Simulation summary

- MgLa2SiO6 (space group I4/m): r²SCAN formation energy -3.5 eV per atom
- Ag2ScPd2 (space group C2/m): WC formation energy -0.5 eV per atom
- CuPt-ordered In2AsSb: LDA formation energy -0.1 eV per atom
- V2W2O11 (space group R-3m): r²SCAN+D3(BJ) formation energy -2.2 eV per atom
- MgAgI3 (space group R-3): r²SCAN+D3(BJ) formation energy -1.0 eV per atom
- ZnAl2SeTe3 (space group P1): r²SCAN formation energy -0.7 eV per atom
- Sr3ZnN2O (space group P4/mmm): revTPSS formation energy -1.2 eV per atom
- NaAgTl2S2Se2 (space group C2): PBEsol formation energy -0.3 eV per atom
- Hf6MoWCo4 (space group I4/mmm): AM05 (remark: doubtful: it includes the strain energy of another functional's geometry) formation energy -0.2 eV per atom
- RbLiSe (space group P4/nmm): LDA formation energy -1.3 eV per atom
- In2Ga3P5 (space group R3m): HSE06 formation energy -0.4 eV per atom
- VTaP2 (space group P-3m1): HSE06 formation energy -1.0 eV per atom
- Li2TiTeO6 (space group R3): r²SCAN+D3(BJ)-ATM formation energy -2.2 eV per atom
- Na2K3Br5 (space group C2/m): GAM formation energy -1.7 eV per atom
- LaY5Cl6 (space group Cm): r²SCAN+D3(BJ) formation energy -1.8 eV per atom
- Cd2MnO3 (space group P63mc): SOGGA (remark: not the ground state) formation energy -1.0 eV per atom
- MgCdCa2O4 (space group R3m): r²SCAN formation energy -2.4 eV per atom
- Sr3BAsO3 (space group P6_3/mmc): r²SCAN formation energy -2.6 eV per atom
- Pb2TeI2 (space group R-3m): r²SCAN+rVV10+SOC formation energy -0.7 eV per atom
- Ga2Al2BP5 (space group R3m): PET-OMat-S (machine-learned potential) formation energy -0.3 eV per atom
- Sc2Cd (space group Cmcm): r²SCAN formation energy -0.2 eV per atom
- La2GaTe (space group P4/mmm): TM formation energy -1.0 eV per atom
- Mg2Y6Ga3Si (space group I4mm): r²SCAN+SOC formation energy -0.5 eV per atom
- Mg7Sn (space group Fm-3m): SOGGA formation energy -0.1 eV per atom